| Compound | Symmetry | Case | Method | Result |
|---|---|---|---|---|
| Pd2GeSi | P21 | +2.4% biaxial strain in the (001) plane, other dimensions held | PET-OMat-S (machine-learned potential) | strain energy 14.97 meV per atom; mean biaxial stress (tension positive) 6.032 GPa |
| ordered Si0.5Sn0.5 | Pm-3m | - | DFT-r2SCAN | E_f 0.67 eV/atom |